Within vdW-DF, TiNbAl₆ [P4/mmm] is found to have a theoretical VBM–CBM gap of 0.00 eV.
Within N12-SX, beta-SrCN₂ is found to have a theoretical VBM–CBM gap of 4.34 eV.
Within DSH, NaInSe₂ [R3̄m] is found to have a theoretical VBM–CBM gap of 2.33 eV.
Within HISS, a (112̄0)-oriented Zr₆AlO surface [R3̄] (film thickness 4.2 Å) is found to have a theoretical VBM–CBM gap of 0.00 eV.
Within r2SCAN+D4, a (101̄0)-oriented CaCuAs surface [P6̄2m] (film thickness 17.5 Å) is found to have a theoretical VBM–CBM gap of 0.00 eV.
Within HSE06, a (001) film of LaRuSn (about 10 Å thick (on the ordered crystal's own axes), with Ce for the outermost La) is found to have a theoretical VBM–CBM gap of 0.00 eV.
Within SOGGA, a (010)-oriented Hf₃P surface [Cmcm] (film thickness 5.1 Å) is found to have a theoretical VBM–CBM gap of 0.00 eV.
Within HSE06, a sheet of WMoS2Te2 [Pm] (3 layers) (remark: doubtful) is found to have a theoretical VBM–CBM gap of 0.37 eV.
Within HSE12s, a (001)-oriented MgSi₂O₅ surface [Cmcm] (film thickness 14.4 Å) is found to have a theoretical VBM–CBM gap of 5.62 eV.
a (010)-oriented Ba₂Cu₂HfS₅ surface [C2/m] (film thickness 7.8 Å) was studied in r2SCAN+rVV10, where its theoretical VBM–CBM gap equals 1.58 eV.
Within HSE06, a (110) thin film of TaNiGa (thickness: approx. 12 Å) is found to have a theoretical VBM–CBM gap of 0.00 eV.
a (010)-oriented TaWMo₂ surface [Immm] (film thickness 4.5 Å) was studied in PBEsol, where its theoretical VBM–CBM gap equals 0.00 eV.
Ba₃Bi₂ [P3̄m1] was studied in HSE06, where its theoretical VBM–CBM gap equals 0.50 eV.
a (010)-oriented IrGaAl₄ surface [I4₁/amd] (film thickness 4.2 Å) was studied in r2SCAN+rVV10+SOC, where its theoretical VBM–CBM gap equals 0.00 eV.
Within r2SCAN+SOC, CdZn₃S₂Te₂ [P3m1] is found to have a theoretical VBM–CBM gap of 0.54 eV.
When Cu2HgGeS4 (high-temperature orthorhombic, Pmn21) is measured, the band gap is 1.6 eV. Within WC, stannite Cu₂HgGeS₄ (remark: doubtful: the gap is so narrow that the bands may be crossed or inverted) is found to have a theoretical VBM–CBM gap of 0.11 eV.
A nanosheet of VSn₃SSe₇ [Pm] (1L) was studied in HISS, where its theoretical VBM–CBM gap equals 0.67 eV.
Within HSE06, Pd4BiP [Cm] is found to have a theoretical VBM–CBM gap of 0.00 eV.
Within LDA, Ti₆W₃CoNi₂ [Cmmm] is found to have a theoretical VBM–CBM gap of 0.00 eV.
Within r²SCAN, Ti₄Rh₄AsP₃ [P4̄3m] is found to have a theoretical VBM–CBM gap of 1.04 eV.
Within HSE06, a (101) film of RbIF (about 8 Å thick (on the ordered crystal's own axes), with K for the outermost Rb) is found to have a theoretical VBM–CBM gap of 2.60 eV.
Within HSE06, a (112̄0)-oriented TiMo₂RuN₄ surface [P3̄m1] (film thickness 5.7 Å) is found to have a theoretical VBM–CBM gap of 0.00 eV.
Mg₅PdAg₄ [P4/mmm] was studied in r²SCAN, where its theoretical VBM–CBM gap equals 0.00 eV.
The (100) surface of Al2BP2As [I-4m2] (7.3 Å film) was studied in HSEsol, where its theoretical VBM–CBM gap equals 0.80 eV.
a (101̄0)-oriented Hf₆GaSb₂ surface [P6̄2m] (film thickness 13.0 Å) was studied in r²SCAN, where its theoretical VBM–CBM gap equals 0.00 eV.
Within rev-vdW-DF2, SrPdMnGe₂ [I4̄m2] is found to have a theoretical VBM–CBM gap of 0.00 eV.
TaSn₃SSe₇ [Pm] was studied in rVV10, where its theoretical VBM–CBM gap equals 0.00 eV.
a (001)-oriented Zr₂BN surface [Cmcm] (film thickness 6.4 Å) was studied in HSE06, where its theoretical VBM–CBM gap equals 0.00 eV.
A (001) thin film of SrGe (~10 Å thick, outermost Sr replaced by Ba) was studied in HSE06, where its theoretical VBM–CBM gap equals 0.00 eV.
Within PBEsol, PbGe4SeSTe3 [Cm] is found to have a theoretical VBM–CBM gap of 0.37 eV.
Within HSE06, the (100) surface of K2NiF4-type Ca2SiO4 [I4/mmm] (5.3 Å film) is found to have a theoretical VBM–CBM gap of 3.23 eV.
The (010) surface of Sc2GaAlN4 [C2/m] (6.1 Å film) was studied in EV93, where its theoretical VBM–CBM gap equals 1.45 eV.